BaPtH2 (space group R-3m); DFT-r2SCAN; average volume per atom 19 Å^3/atom
K2SeS (space group P6_3mc); DFT-HSE06; calculated direct band gap 2.151 eV
Y2LiC3O9F (space group P-6m2); vdW-DF2; electron band mass 2.09 m0
CaIrSn (space group P4/nmm), +1.5% biaxial strain in the (001) plane; DFT-HSE06; average volume per atom 24 Å^3/atom
HgB2C8As8 (space group P-3m1); HSE06+D3(BJ); calculated direct band gap 0.971 eV
Zr4PtAu intermetallic (space group P4/mmm); EAM (force field) (remark: doubtful: it relaxed to a cell whose proportions differ from the given one's by over 8%); highest Gamma-point phonon wavenumber of the calculated cell 181.6 cm⁻¹
Ca2MoO5 (calcium molybdenum oxide) (space group C2), at 6 GPa; DFT-HSE06; unit-cell edge length a 10.20 angstrom; b-axis lattice constant 4.221 angstrom; unit-cell edge length c 6.346 angstrom; ρ 3.769 g/cm3; mean nearest-neighbor separation 1.924 angstrom; shortest Ca–neighbor distance in the first coordination shell 2.216 angstrom
AgIn4AlTe8 (space group P-42m); DFT-PBEsol; lowest q = 0 optical phonon frequency ν_opt (minus sign if imaginary) 29.17 cm⁻¹; average lattice thermal conductivity at room temperature 1.595 W/m-K; basal-plane (⊥ c) lattice thermal conductivity at room temperature 1.835 W/m-K; κL along the c axis at room temperature 1.115 W/m-K; isotropic average of the lattice thermal conductivity tensor at room temperature in the absence of isotopic disorder 1.606 W/m-K
Ag2ICl (space group P4/mmm); PET-OMAD-S (machine-learned potential); average volume per atom 24 Å^3/atom
Ti3Os intermetallic (space group Immm); PBEsol+DMFT; largest screened d-shell local moment in the paramagnetic phase 0.183 μ_B; largest instantaneous d-shell moment m_inst 1.638 μ_B; effective mass enhancement 1.175
Y2Co4SiGeAs2 (space group Amm2); PBEsol+SOC; total magnetic moment per atom 0.2 μB/atom
Ba2Al2O5 (barium aluminum oxide) (space group C2/m); DFT-r2SCAN; electron band mass 0.77 m0
Y2S2Te (space group P-3m1); r²SCANh; calculated energy gap 2.5 eV
WRu intermetallic (space group Pmma); DFT (LDA); density of states within about 0.2 eV of the Fermi energy 1.056 states/eV per atom; Fermi-surface average of vF 3.807 10⁵ m/s
M'-lutetium tantalate, on the lattice of InTaO4; DFT-HSE06; calculated direct band gap 6.039 eV
CdHgZn2Se4 (cadmium mercury zinc selenide) (space group P-42m), on the lattice of CdHgZn2S4; evGW0@r²SCAN; calculated energy gap 1.7 eV
BaSr3C8 (barium strontium carbide) (space group C2); optB88-vdW (remark: doubtful: it includes the strain energy of another functional's geometry); heat of formation -0.2 eV per atom
Cs2TaNbO6 (cesium tantalum niobium oxide) (space group Imm2); DFT-HSE06; electron band mass 0.95 m0
Zn3Be2Se4Te (space group Imm2); DFT-r2SCAN (remark: doubtful); directionally averaged hole effective mass (harmonic mean) 0.372 m0
KTlCu2Br2Cl2 (space group C2); DFT-r2SCAN; average volume per atom 29 Å^3/atom
ScGaAl2N4 (scandium gallium aluminum nitride) (space group Pmm2), +2% biaxial strain in the (001) plane, other dimensions held; DFT-r2SCAN (remark: without LO-TO splitting); maximum zone-center phonon frequency (no LO-TO splitting) 693 cm⁻¹
TiWVC3 (titanium tungsten vanadium carbide) (space group P3m1), +1% biaxial strain in the (10-10) plane; HSE12s; calculated energy gap 0.0 eV
Cd3Hg2Te5 (space group R3m); PET-MAD-S 1.6 (machine-learned potential); average volume per atom 35 Å^3/atom
Cr3Si-type SnMo3; DFT-HSE06; density of states within about 0.4 eV of the Fermi energy 0.424 states/eV per atom